First-principles data

Calculations on CoSi2 (Fm-3m) (fluorite-type structure, under a constant hydrostatic tension of 2 GPa, in tension along [111], other stresses relaxed, stress and strain counted from the hydrostatic state) with DFT (r2SCAN) (remark: the structure may change to another form before the highest stress) yield a strain enthalpy (at 9.4% tensile strain) of 61.4 meV/atom, a strain enthalpy (at 10% tensile strain) of 67.1 meV/atom, a strain enthalpy (at 12.5% tensile strain) of 93.2 meV/atom, a strain enthalpy (at 15% tensile strain) of 127.6 meV/atom, a strain enthalpy (at 17.5% tensile strain) of 169.4 meV/atom and a strain enthalpy (at 20% tensile strain) of 217.5 meV/atom.
With DFT (r2SCAN), we obtain for W (Im-3m, cubic) (under a constant hydrostatic pressure of 4 GPa, in tension along [111], other stresses relaxed, stress and strain counted from the hydrostatic state) a strain enthalpy (at 1% tensile strain) of 2.0 meV/atom, a strain enthalpy (at 2.5% tensile strain) of 11.9 meV/atom, a strain enthalpy (at 5% tensile strain) of 43.1 meV/atom, a strain enthalpy (at 7.5% tensile strain) of 90.0 meV/atom, a strain enthalpy (at 10% tensile strain) of 148.5 meV/atom and a strain enthalpy (at 12.5% tensile strain) of 215.6 meV/atom.
Calculations on Mo (Im-3m) (under a constant hydrostatic tension of 2 GPa, in shear on (112) along [-1-11], other stresses relaxed, stress and strain counted from the hydrostatic state) with DFT (r2SCAN) yield a strain enthalpy (at 1.4% shear strain) of 1.3 meV/atom, a strain enthalpy (at 3.5% shear strain) of 8.1 meV/atom, a strain enthalpy (at 7% shear strain) of 32.3 meV/atom, a strain enthalpy (at 10.5% shear strain) of 71.0 meV/atom, a strain enthalpy (at 14% shear strain) of 121.1 meV/atom and a strain enthalpy (at 15.8% shear strain) of 149.0 meV/atom.
With DFT (r2SCAN), we obtain for AlRu (Pm-3m, cubic) (under a constant hydrostatic pressure of 8 GPa, in shear on (110) along [001], other stresses relaxed, stress and strain counted from the hydrostatic state) (remark: run without spin, though a magnetic state lies lower at the highest stress; past the first instability in r2SCAN) a strain enthalpy (at 21% shear strain) of 216.6 meV/atom, a strain enthalpy (at 24.5% shear strain) of 275.1 meV/atom, a strain enthalpy (at 28% shear strain) of 332.3 meV/atom and a strain enthalpy (at 31.5% shear strain) of 388.5 meV/atom.
With DFT (r2SCAN), we obtain for MoSi2 (I4/mmm, tetragonal) (C11b structure, under a constant hydrostatic tension of 2 GPa, in tension along [100], other stresses relaxed, stress and strain counted from the hydrostatic state) (remark: past the first instability in r2SCAN) a strain enthalpy (at 15% tensile strain) of 271.2 meV/atom, a strain enthalpy (at 16.6% tensile strain) of 319.9 meV/atom, a strain enthalpy (at 17.5% tensile strain) of 349.3 meV/atom, a strain enthalpy (at 18.1% tensile strain) of 368.2 meV/atom, a strain enthalpy (at 18.8% tensile strain) of 386.5 meV/atom and a strain enthalpy (at 20% tensile strain) of 419.9 meV/atom.
With DFT (r2SCAN), we obtain for AlNi (Pm-3m, cubic) (under a constant hydrostatic tension of 2 GPa, in tension along [111], other stresses relaxed, stress and strain counted from the hydrostatic state) a strain enthalpy (at 1% tensile strain) of 1.1 meV/atom, a strain enthalpy (at 2.5% tensile strain) of 6.5 meV/atom, a strain enthalpy (at 5% tensile strain) of 24.1 meV/atom, a strain enthalpy (at 7.5% tensile strain) of 50.2 meV/atom and a strain enthalpy (at 10% tensile strain) of 82.5 meV/atom.
With DFT (r2SCAN), we obtain for GaAs (F-43m, cubic) (under a constant hydrostatic tension of 2 GPa, in tension along [100], other stresses relaxed, stress and strain counted from the hydrostatic state) a strain enthalpy (at 15% tensile strain) of 137.8 meV/atom, a strain enthalpy (at 17.5% tensile strain) of 185.0 meV/atom, a strain enthalpy (at 20% tensile strain) of 237.4 meV/atom, a strain enthalpy (at 22.5% tensile strain) of 294.1 meV/atom, a strain enthalpy (at 25% tensile strain) of 354.0 meV/atom and a strain enthalpy (at 27.5% tensile strain) of 416.0 meV/atom.
Calculations on InP (F-43m, cubic) (under a constant hydrostatic tension of 2 GPa, in shear on (111) along [11-2], other stresses relaxed, stress and strain counted from the hydrostatic state) with DFT (r2SCAN) yield a strain enthalpy (at 1.4% shear strain) of 0.4 meV/atom, a strain enthalpy (at 3.5% shear strain) of 2.7 meV/atom, a strain enthalpy (at 7% shear strain) of 10.3 meV/atom, a strain enthalpy (at 10.5% shear strain) of 22.3 meV/atom, a strain enthalpy (at 14% shear strain) of 38.3 meV/atom and a strain enthalpy (at 17.5% shear strain) of 57.6 meV/atom.
Calculations on Ru (P63/mmc, hexagonal) (under a constant hydrostatic pressure of 8 GPa, in tension along [2-1-10], other stresses relaxed, stress and strain counted from the hydrostatic state) with DFT (r2SCAN) yield a strain enthalpy (at 13.8% tensile strain) of 257.9 meV/atom and a strain enthalpy (at 15% tensile strain) of 288.5 meV/atom.
Calculations on Cu (Fm-3m) (under a constant hydrostatic pressure of 8 GPa, in shear on (111) along [11-2], other stresses relaxed, stress and strain counted from the hydrostatic state) with DFT (r2SCAN) yield a strain enthalpy (at 14% shear strain) of 18.3 meV/atom and a strain enthalpy (at 17.5% shear strain) of 24.5 meV/atom.
With DFT (r2SCAN), we obtain for Ir (Fm-3m) (under a constant hydrostatic pressure of 4 GPa, in tension along [100], other stresses relaxed, stress and strain counted from the hydrostatic state) a strain enthalpy (at 1% tensile strain) of 2.2 meV/atom, a strain enthalpy (at 2.5% tensile strain) of 13.6 meV/atom, a strain enthalpy (at 5% tensile strain) of 52.7 meV/atom, a strain enthalpy (at 7.5% tensile strain) of 113.3 meV/atom and a strain enthalpy (at 10% tensile strain) of 191.4 meV/atom.
With DFT-PBEsol, we obtain for Co (P63/mmc) (under a constant hydrostatic pressure of 4 GPa, in tension along [2-1-10], other stresses relaxed, stress and strain counted from the hydrostatic state) a strain enthalpy (at 10% tensile strain) of 62.6 meV/atom.